Relaxed structures from a DFT study of randomly placed Mo atoms on Cu sites in Cu (Fm-3m); 12.0 per 100 lattice sites, begun with parallel moments

They can include metastable forms, forms that only their symmetry keeps from distorting, and reference structures, such as a clean host or a free molecule. Many lattices were held, and may come from another functional. Learned potentials proposed many of the starting structures, and made any amorphous part.

A periodic cell (183 Cu and 25 Mo atoms), relaxed in PBEsol with the lattice free:
208
Lattice="3.642 -9.0248 9.0724 3.6486 -7.1966 -10.8663 12.7349 5.3981 -0.0121" pbc="T T T"
Cu 5.399 -7.236 -9.075
Cu 12.894 -3.703 -9.052
Cu 8.938 -3.594 -9.058
Cu 16.368 -3.644 -9.051
Cu 14.574 -1.811 -9.088
Cu 10.889 -5.494 -9.018
Mo 7.135 -5.352 -9.048
Mo 10.938 -3.535 -7.388
Cu 9.096 -9.018 -7.258
Cu 14.552 0.037 -7.295
Cu 3.542 -7.199 -7.243
Cu 7.34 -7.203 -7.225
Cu 10.911 -7.223 -7.237
Cu 16.295 -5.478 -7.241
Cu 9.106 -5.404 -7.241
Cu 12.769 -5.436 -7.212
Cu 14.576 -3.642 -7.246
Cu 12.87 -1.772 -7.244
Mo 5.474 -9.027 -7.109
Cu 5.393 -5.47 -7.137
Cu 7.316 -3.549 -7.124
Mo 5.48 -10.689 -5.492
Cu 10.914 -9.004 -5.468
Cu 9.157 -7.195 -5.451
Cu 12.698 -7.235 -5.451
Cu 7.33 -5.42 -5.477
Cu 10.935 -5.412 -5.452
Cu 5.413 -3.58 -5.494
Cu 12.779 -3.61 -5.46
Cu 10.982 -1.788 -5.487
Cu 12.754 -0.002 -5.465
Cu 9.133 -10.822 -5.443
Mo 5.445 -7.347 -5.39
Cu 16.358 -7.224 -5.434
Cu 14.515 -5.467 -5.417
Cu 3.566 -5.401 -5.429
Cu 9.168 -3.59 -5.448
Cu 16.193 -3.64 -5.358
Cu 7.239 -1.755 -5.445
Cu 14.555 -1.785 -5.428
Cu 7.466 -9.002 -5.346
Cu 7.325 -3.622 -3.804
Cu 9.159 -1.801 -3.758
Cu 10.919 -10.768 -3.651
Cu 14.498 -7.232 -3.656
Cu 12.689 -5.437 -3.652
Cu 3.577 -3.588 -3.672
Cu 10.966 -3.599 -3.666
Cu 5.371 -1.771 -3.727
Cu 12.766 -1.806 -3.664
Cu 7.254 0.038 -3.718
Cu 11.008 0.005 -3.66
Cu 9.142 -12.583 -3.624
Cu 7.344 -10.829 -3.632
Cu 9.192 -8.988 -3.612
Cu 12.675 -8.976 -3.633
Cu 16.351 -8.948 -3.631
Cu 7.39 -7.188 -3.614
Cu 10.912 -7.196 -3.629
Cu 18.213 -7.185 -3.647
Cu 16.324 -5.451 -3.616
Mo 5.456 -5.404 -3.625
Cu 9.152 -5.389 -3.646
Cu 14.475 -3.627 -3.613
Cu 14.531 -0.013 -3.62
Cu 12.763 1.804 -3.607
Cu 14.477 -10.743 -3.527
Cu 5.42 -9.054 -3.516
Cu 3.539 -7.249 -3.541
Cu 9.041 -14.45 -1.904
Cu 10.96 -12.558 -1.9
Cu 16.433 -10.776 -1.892
Mo 5.527 -3.691 -1.892
Mo 7.218 -1.802 -1.88
Cu 7.321 -12.552 -1.818
Cu 5.452 -10.855 -1.799
Cu 9.16 -10.791 -1.817
Cu 12.655 -10.71 -1.805
Mo 7.31 -9.01 -1.814
Cu 10.89 -8.983 -1.783
Mo 18.287 -9.004 -1.841
Cu 14.556 -8.925 -1.829
Cu 12.68 -7.251 -1.797
Cu 5.451 -7.213 -1.782
Cu 9.165 -7.176 -1.779
Cu 16.396 -7.203 -1.794
Cu 7.369 -5.494 -1.764
Cu 3.548 -5.442 -1.784
Cu 10.937 -5.407 -1.807
Mo 14.479 -5.444 -1.786
Cu 16.34 -3.667 -1.806
Cu 1.859 -3.608 -1.804
Cu 12.689 -3.627 -1.811
Mo 9.042 -3.446 -1.762
Cu 14.468 -1.863 -1.801
Cu 3.644 -1.833 -1.811
Cu 11.098 -1.795 -1.838
Mo 9.12 -0.147 -1.774
Cu 5.364 -0.001 -1.811
Cu 12.804 0.001 -1.806
Cu 10.987 1.725 -1.825
Cu 12.813 3.555 -1.824
Mo 14.541 -12.602 -1.656
Mo 10.953 3.545 -0.059
Cu 7.294 -14.425 0.039
Mo 9.236 -12.697 -0.008
Mo 14.601 -10.865 -0.023
Cu 7.295 -10.795 0.018
Cu 10.937 -10.742 0.025
Cu 5.465 -9.015 0.004
Cu 9.114 -8.997 0.025
Cu 12.723 -8.967 0.028
Cu 16.435 -8.979 -0.028
Mo 3.596 -7.25 0.022
Cu 7.292 -7.199 0.049
Cu 10.905 -7.187 0.038
Cu 14.56 -7.242 0.015
Cu 18.242 -7.181 0.012
Cu 5.447 -5.44 0.048
Cu 9.128 -5.404 0.048
Cu 12.708 -5.434 0.046
Cu 16.384 -5.396 0.007
Cu 3.622 -3.637 0.023
Cu 14.499 -3.638 0.044
Cu 1.841 -1.84 0.029
Mo 9.195 -1.777 0.014
Cu 0.057 -0.041 -0.038
Cu 3.609 -0.049 0.006
Cu 14.53 -0.029 0.023
Cu 9.118 1.699 0.046
Cu 5.384 1.764 -0.016
Cu 12.823 1.791 0.013
Cu 7.228 -3.663 0.106
Cu 11.016 -3.652 0.072
Cu 5.407 -1.808 0.06
Cu 12.755 -1.819 0.054
Cu 7.184 0.007 0.077
Cu 11.065 0.045 0.051
Cu 16.38 -7.181 1.746
Cu 7.288 -12.61 1.811
Cu 5.471 -10.764 1.784
Cu 9.114 -10.794 1.818
Cu 12.698 -10.775 1.84
Cu 7.294 -8.998 1.784
Cu 10.899 -8.989 1.807
Cu 14.635 -8.989 1.814
Cu 5.463 -7.23 1.828
Cu 9.08 -7.205 1.816
Cu 12.778 -7.188 1.772
Cu 3.633 -5.418 1.839
Cu 7.259 -5.427 1.832
Cu 10.919 -5.41 1.84
Cu 14.575 -5.416 1.789
Cu 1.831 -3.646 1.839
Cu 5.437 -3.633 1.812
Cu 9.093 -3.643 1.816
Cu 16.371 -3.628 1.848
Cu 3.634 -1.824 1.816
Cu 7.238 -1.814 1.835
Cu 5.432 -0.029 1.843
Cu 10.955 1.728 1.84
Cu 12.758 -3.623 1.873
Cu 10.996 -1.786 1.862
Cu 14.535 -1.833 1.863
Cu 9.099 0.01 1.882
Cu 12.781 -0.019 1.853
Cu 10.919 -7.194 3.531
Cu 7.28 -10.771 3.568
Cu 5.491 -9.008 3.605
Cu 9.079 -8.989 3.591
Mo 12.785 -8.959 3.594
Cu 3.666 -7.206 3.615
Cu 7.279 -7.217 3.608
Cu 14.659 -7.194 3.605
Mo 18.153 -7.166 3.593
Cu 12.791 -5.469 3.565
Cu 5.491 -5.433 3.616
Cu 9.04 -5.376 3.566
Cu 16.367 -5.385 3.609
Cu 3.743 -3.655 3.609
Cu 7.241 -3.596 3.596
Cu 10.879 -3.573 3.55
Cu 14.547 -3.612 3.649
Cu 9.065 -1.814 3.575
Cu 10.893 -0.058 3.65
Cu 14.572 -0.023 3.632
Cu 12.739 -1.799 3.667
Cu 7.257 -9.011 5.428
Cu 5.515 -7.195 5.429
Cu 12.795 -7.208 5.433
Cu 3.683 -5.425 5.414
Cu 7.265 -5.371 5.429
Mo 10.908 -5.398 5.444
Cu 9.046 -3.568 5.405
Mo 16.411 -3.617 5.445
Cu 10.847 -1.818 5.425
Cu 14.563 -1.776 5.444
Cu 5.493 -10.81 5.458
Mo 9.154 -7.134 5.456
Cu 14.58 -5.469 5.469
Mo 12.626 -3.696 5.474
Cu 3.688 -7.161 7.204
Cu 14.58 -3.625 7.218
Cu 5.511 -9.04 7.263
Cu 10.915 -7.306 7.317
Cu 7.248 -7.213 7.266
Cu 12.747 -5.541 7.304
Cu 9.058 -5.358 7.303

A periodic cell (183 Cu and 25 Mo atoms), relaxed in PBEsol with the lattice free:
208
Lattice="3.5923 -7.2348 -10.9067 -10.8555 3.6116 -7.2936 7.2315 10.8607 -3.6255" pbc="T T T"
Cu -1.849 3.64 -20.064
Cu 0.013 5.347 -20.011
Cu -1.919 1.835 -18.299
Cu -0.061 3.633 -18.253
Cu -5.416 -1.731 -18.199
Cu -3.606 0.004 -18.21
Cu -3.628 3.642 -18.242
Cu -1.815 5.422 -18.233
Cu 1.766 5.409 -18.224
Cu 5.363 5.427 -18.169
Cu 0.003 7.223 -18.156
Cu 1.813 3.585 -16.474
Cu -1.926 -0.054 -16.378
Cu -5.38 0.034 -16.366
Cu -3.589 1.802 -16.387
Mo -0.162 1.809 -16.429
Cu 3.679 1.85 -16.369
Cu 5.409 3.638 -16.351
Cu -1.946 3.687 -16.421
Cu -0.016 5.386 -16.406
Mo 3.544 5.398 -16.357
Cu -3.629 5.455 -16.381
Cu -1.8 7.183 -16.396
Cu 1.738 7.244 -16.365
Cu -0.039 9.047 -16.378
Cu -5.452 -3.614 -16.327
Cu -3.685 -1.796 -16.347
Cu -7.162 -1.668 -16.297
Mo 1.65 0.185 -16.265
Cu -3.684 -3.625 -14.553
Cu -5.364 1.776 -14.566
Mo -0.005 3.434 -14.598
Cu 7.197 3.643 -14.586
Cu -5.378 5.447 -14.555
Cu -1.858 5.416 -14.57
Cu 1.767 5.383 -14.554
Cu -0.049 7.188 -14.593
Cu 3.555 7.258 -14.571
Cu -1.772 8.994 -14.556
Cu 1.719 9.049 -14.588
Cu -0.064 -3.618 -14.543
Cu -5.454 -1.796 -14.517
Cu -1.92 -1.848 -14.521
Cu 1.766 -1.776 -14.549
Cu -3.667 -0.043 -14.519
Cu -0.216 -0.042 -14.487
Cu 3.703 -0.022 -14.534
Cu -7.214 0.051 -14.546
Cu -1.987 1.759 -14.483
Mo 1.791 1.8 -14.47
Cu 5.421 1.801 -14.531
Cu -3.651 3.623 -14.55
Cu 3.67 3.596 -14.512
Cu 5.425 5.446 -14.544
Cu -3.595 7.228 -14.542
Cu 1.77 -3.602 -12.754
Cu -9.015 0.012 -12.767
Cu 7.238 1.824 -12.762
Mo 9.169 3.684 -12.829
Cu -0.062 5.412 -12.765
Cu 3.657 5.428 -12.785
Cu 7.25 5.412 -12.824
Cu -1.817 7.188 -12.759
Cu 5.323 7.328 -12.81
Cu -0.066 -5.371 -12.749
Cu -1.863 -3.617 -12.71
Cu -3.693 -1.848 -12.733
Mo -0.041 -1.789 -12.692
Mo 3.633 -1.825 -12.713
Cu -5.472 -0.018 -12.738
Cu -1.96 -0.031 -12.69
Cu 5.458 0.004 -12.712
Cu -7.236 1.781 -12.728
Cu -3.704 1.791 -12.696
Cu 3.71 1.777 -12.681
Cu -5.394 3.614 -12.722
Cu -1.919 3.6 -12.744
Cu 5.465 3.605 -12.744
Cu 1.866 3.67 -12.686
Cu -3.64 5.449 -12.749
Mo 1.772 7.233 -12.747
Cu -5.39 7.263 -12.732
Cu -3.53 8.95 -12.694
Cu -0.077 9.039 -12.748
Cu -1.79 10.86 -12.705
Cu 1.822 -0.026 -12.647
Cu -0.122 1.709 -12.641
Cu 1.736 -5.275 -10.994
Cu -0.092 3.688 -11.048
Cu 1.876 5.36 -10.979
Cu -0.105 7.247 -10.991
Cu -0.049 -3.574 -10.865
Cu 3.642 -3.626 -10.884
Cu -1.901 -1.793 -10.908
Cu 5.483 -1.812 -10.887
Cu -0.079 -0.062 -10.861
Cu -7.29 -0.017 -10.933
Cu -3.71 -0.043 -10.932
Cu -5.492 1.772 -10.944
Cu -1.899 1.797 -10.931
Mo 1.753 1.82 -10.853
Cu 5.477 1.806 -10.911
Cu -9.016 1.857 -10.922
Cu -7.183 3.61 -10.937
Cu -3.683 3.638 -10.939
Cu 3.689 3.585 -10.924
Cu 7.257 3.587 -10.908
Cu -1.882 5.439 -10.945
Cu 9.086 5.438 -10.871
Cu -5.42 5.458 -10.943
Mo 5.527 5.526 -10.907
Mo 7.104 7.127 -10.89
Cu -3.61 7.232 -10.903
Cu 3.606 7.28 -10.944
Cu -5.397 9.036 -10.896
Cu -1.824 9.042 -10.892
Cu 1.748 9.067 -10.922
Cu -3.563 10.839 -10.901
Cu -0.029 10.84 -10.895
Cu -1.77 12.657 -10.873
Mo 3.527 -7.145 -10.817
Cu 1.819 -1.828 -10.835
Cu 3.67 -0.017 -10.846
Cu 1.813 -3.625 -9.07
Cu -3.686 -1.761 -9.123
Cu -0.041 -1.804 -9.073
Cu 3.666 -1.843 -9.104
Cu -5.525 -0.061 -9.13
Cu -1.832 -0.006 -9.094
Cu 5.504 -0.004 -9.1
Cu -7.238 1.783 -9.114
Mo -3.701 1.775 -9.115
Cu 3.68 1.796 -9.087
Mo 0.041 1.95 -9.129
Cu -5.44 3.644 -9.128
Cu -1.959 3.644 -9.145
Cu 5.437 3.581 -9.084
Cu -8.981 3.658 -9.12
Cu 1.967 3.685 -9.068
Cu -3.663 5.434 -9.129
Mo 0.038 5.436 -9.075
Cu 3.654 5.407 -9.073
Cu -7.179 5.464 -9.123
Cu -5.431 7.246 -9.134
Cu -1.857 7.24 -9.096
Mo 1.745 7.162 -9.132
Cu -0.039 9.018 -9.114
Cu -3.64 9.068 -9.111
Cu 3.578 9.104 -9.066
Cu -1.79 10.841 -9.1
Cu 1.759 10.799 -9.068
Cu 0.009 12.647 -9.053
Cu 1.819 -0.051 -9.043
Cu 7.31 5.328 -9.014
Cu 5.282 7.29 -9.042
Cu -3.698 7.226 -7.376
Cu -1.815 9.06 -7.373
Cu 1.82 -1.818 -7.291
Cu -1.846 -1.749 -7.276
Cu -3.685 -0.062 -7.292
Cu 0.011 0.018 -7.285
Mo 3.693 -0.028 -7.257
Cu -5.493 1.766 -7.269
Cu -1.871 1.769 -7.267
Mo -7.222 3.647 -7.264
Mo -0.046 3.645 -7.286
Cu -3.673 3.66 -7.266
Cu 5.413 5.319 -7.323
Cu -5.419 5.459 -7.278
Cu 3.53 7.217 -7.254
Cu 1.805 9.046 -7.254
Cu 0.012 10.82 -7.314
Cu 1.862 1.791 -7.225
Cu 3.652 3.57 -7.238
Cu 1.874 5.404 -7.184
Cu -1.919 5.484 -7.24
Cu -0.036 7.27 -7.201
Mo 7.21 7.264 -7.236
Mo 5.451 8.998 -7.165
Cu 3.582 10.878 -7.217
Cu 0.038 -1.751 -5.51
Cu 1.834 -0.006 -5.451
Mo -3.649 1.758 -5.477
Cu 1.831 3.616 -5.47
Cu 3.635 5.393 -5.455
Cu 1.818 7.23 -5.453
Mo 5.498 7.209 -5.532
Cu -1.791 -0.009 -5.446
Cu -0.037 1.783 -5.437
Cu 3.696 1.829 -5.446
Cu -5.452 3.632 -5.421
Cu -1.883 3.65 -5.428
Cu -3.69 5.43 -5.418
Cu -0.02 5.466 -5.422
Cu 3.533 9.068 -5.399
Cu 5.395 10.937 -5.432
Cu 7.34 9.126 -5.342
Mo 1.861 1.852 -3.653
Cu -0.009 3.63 -3.696
Cu 3.682 3.661 -3.652
Cu 1.846 5.395 -3.683
Cu 5.387 9.001 -3.688
Cu 0.039 0.018 -3.605
Cu -1.804 1.806 -3.629
Cu 3.592 7.209 -3.639
Cu 3.606 5.441 -1.864
Cu 0.013 1.883 -1.838
Cu 1.872 3.641 -1.816

A periodic cell (183 Cu and 25 Mo atoms), relaxed in PBEsol with the lattice free:
208
Lattice="-0.0219 7.2529 10.8625 0.0134 -10.8559 7.226 14.4912 -0.0258 -0.0119" pbc="T T T"
Cu 3.702 -1.793 1.786
Mo 7.401 -1.843 1.79
Mo 10.703 -1.841 1.78
Cu 14.452 -1.746 1.777
Cu 1.821 0.016 1.805
Cu 5.45 0.012 1.795
Cu 12.633 0.009 1.799
Cu 9.058 0.096 1.79
Cu 1.926 -1.739 3.55
Cu 5.441 -5.415 3.605
Cu 1.869 -5.331 3.58
Cu 3.661 -3.572 3.576
Mo 14.453 -3.53 3.646
Cu 5.457 -1.782 3.621
Cu 12.562 -1.748 3.586
Cu 3.677 0.003 3.589
Cu 7.257 0.035 3.642
Cu 14.48 -0.024 3.593
Cu 1.798 1.752 3.641
Cu 5.48 1.754 3.638
Cu 12.637 1.759 3.621
Cu 9.074 -5.465 3.654
Mo 12.734 -5.427 3.694
Cu 7.237 -3.636 3.719
Cu 10.881 -3.634 3.694
Cu 10.815 0.044 3.668
Cu 9.039 1.804 3.652
Cu 9.053 -1.746 3.788
Cu 3.614 -5.443 5.349
Cu 12.622 -7.356 5.423
Cu 1.862 -7.299 5.363
Cu 5.445 -7.298 5.377
Cu 9.08 -7.317 5.364
Cu 7.251 -5.503 5.377
Mo 0.034 -5.375 5.396
Cu 5.391 -3.614 5.385
Cu 9.069 -3.648 5.425
Cu 1.979 -3.542 5.447
Mo 0.005 -1.87 5.388
Cu 7.217 -1.788 5.422
Cu 3.659 -1.73 5.427
Cu 1.83 -0.001 5.423
Cu 5.466 0.003 5.441
Cu 12.664 -0.003 5.403
Cu 3.661 1.737 5.379
Cu 14.465 1.747 5.418
Cu 10.844 1.835 5.442
Cu 5.453 3.568 5.449
Cu 12.636 3.597 5.414
Cu 10.848 -5.484 5.456
Cu 10.862 -1.791 5.452
Cu 9.02 0.037 5.48
Cu 7.243 1.798 5.486
Cu 9.043 3.584 5.46
Cu 12.548 -3.598 5.556
Cu 5.441 -9.103 7.149
Cu 7.283 -7.35 7.102
Cu 5.33 -5.488 7.059
Cu 14.472 -10.863 7.225
Cu 1.848 -9.106 7.201
Cu 9.066 -9.079 7.164
Cu 12.66 -9.11 7.223
Cu 3.604 -7.28 7.161
Cu 10.863 -7.324 7.221
Mo 0.026 -7.195 7.229
Cu 9.075 -5.535 7.157
Cu 12.598 -5.445 7.248
Cu 1.933 -5.339 7.222
Mo 7.195 -3.726 7.249
Cu 3.705 -3.556 7.213
Cu 10.768 -3.621 7.249
Cu 5.461 -1.775 7.234
Cu 9.02 -1.808 7.24
Cu 14.412 -0.065 7.233
Cu 7.255 -0.005 7.245
Mo 10.891 0.03 7.248
Cu 5.448 1.778 7.247
Cu 12.682 1.858 7.201
Mo 3.533 3.55 7.239
Cu 14.453 3.68 7.163
Cu 0.008 -3.607 7.307
Cu 1.853 -1.757 7.26
Cu 12.659 -1.843 7.287
Cu 3.666 0.023 7.26
Cu 9.031 1.837 7.259
Cu 7.213 3.604 7.253
Cu 10.846 3.613 7.255
Mo 1.794 1.829 7.374
Cu 3.618 -9.09 9.034
Cu 7.254 -9.099 9.005
Cu 10.874 -9.073 9.025
Mo 5.483 -7.263 8.993
Cu 9.033 -7.341 9.029
Cu 12.657 -7.284 9.048
Mo 7.143 -5.512 8.958
Cu 3.74 -5.367 8.99
Cu 1.843 -3.595 9.017
Cu 12.622 -3.634 9.03
Cu 0.032 -1.791 9.049
Cu 7.224 -1.801 9.042
Cu 10.826 -1.812 9.033
Cu 9.028 0.019 9.034
Cu 7.246 1.824 9.022
Cu 10.867 1.844 9.047
Mo 0.012 1.891 9.034
Cu 5.44 3.615 9.031
Cu 9.038 3.609 9.044
Cu 12.642 3.652 9.038
Cu 3.646 5.437 9.032
Cu 7.205 5.43 9.01
Cu 10.853 5.434 9.037
Cu 14.419 5.399 9.044
Cu 14.472 -9.112 9.054
Mo 1.795 -7.157 9.099
Mo 10.798 -5.482 9.067
Cu 14.376 -5.381 9.051
Cu 5.423 -3.578 9.108
Cu 9.041 -3.611 9.08
Mo 3.675 -1.772 9.104
Cu 5.501 0.039 9.072
Cu 12.682 0.021 9.059
Cu 1.847 -0.029 9.175
Cu 3.695 1.775 9.159
Cu 1.787 3.782 9.158
Cu 9.017 5.497 10.663
Mo 1.836 -5.494 10.774
Cu 14.479 -3.642 10.824
Mo 12.655 -1.812 10.831
Cu 9.029 1.8 10.818
Cu 7.209 3.6 10.771
Cu 10.87 3.595 10.77
Cu 3.677 3.692 10.833
Cu 5.461 5.455 10.826
Cu 12.631 5.47 10.835
Cu 3.721 -7.313 10.929
Cu 7.266 -7.323 10.924
Cu 10.859 -7.308 10.851
Cu 14.385 -7.32 10.875
Cu 5.408 -5.453 10.929
Cu 9.001 -5.485 10.897
Cu 12.662 -5.45 10.866
Cu 7.219 -3.663 10.874
Cu 10.842 -3.661 10.892
Cu 3.655 -3.648 10.86
Cu 1.794 -1.869 10.872
Cu 5.539 -1.803 10.892
Mo 9.016 -1.797 10.878
Cu -0.003 0.016 10.86
Cu 3.724 0.014 10.919
Cu 7.247 0.054 10.854
Cu 10.848 0.058 10.853
Cu 12.649 1.822 10.899
Cu 1.851 1.893 10.86
Cu 5.476 1.854 10.873
Cu 14.453 3.684 10.894
Cu 3.652 7.223 10.865
Cu 1.802 5.472 10.951
Cu 1.76 -7.267 12.59
Cu 10.848 -5.51 12.626
Cu 14.456 -5.437 12.616
Cu 12.677 -3.651 12.637
Cu 3.695 -1.942 12.567
Cu 5.507 0 12.643
Cu 0.008 1.856 12.608
Cu 3.69 1.939 12.602
Cu 1.836 3.67 12.631
Cu 12.597 3.665 12.612
Cu 7.231 -5.489 12.673
Cu 3.627 -5.436 12.667
Cu 5.477 -3.666 12.668
Cu 8.993 -3.676 12.662
Cu 1.797 -3.621 12.671
Cu -0.005 -1.844 12.665
Cu 7.233 -1.812 12.696
Cu 10.848 -1.784 12.674
Mo 1.902 -0.002 12.712
Cu 12.717 0.005 12.653
Cu 9.017 0.065 12.678
Cu 7.205 1.827 12.695
Cu 10.856 1.782 12.661
Cu 5.462 3.67 12.67
Mo 9.044 3.693 12.66
Mo 3.568 -0.044 14.291
Cu 12.66 -5.471 14.443
Cu 1.783 -5.411 14.411
Cu 5.454 -5.442 14.448
Cu 7.254 -3.655 14.444
Mo 10.848 -3.665 14.419
Cu 14.422 -3.677 14.444
Cu 3.654 -3.644 14.426
Cu 5.451 -1.861 14.435
Cu 9.025 -1.799 14.421
Cu 12.669 -1.801 14.426
Cu 9.028 -5.497 14.465
Cu 1.767 -1.924 14.474
Cu 0.008 -0.04 14.471
Cu 7.221 0.007 14.455
Cu 10.834 -0.027 14.455
Cu 5.442 -3.639 16.223
Cu 9.005 -3.598 16.207
Cu 12.681 -3.618 16.249
Cu 3.64 -1.851 16.241
Cu 7.225 -1.825 16.191
Cu 10.843 -1.83 16.233
Mo 1.801 -3.674 16.283
Cu 14.466 -1.851 16.26
Cu 7.228 -3.567 18.027
Cu 10.833 -3.586 18.012
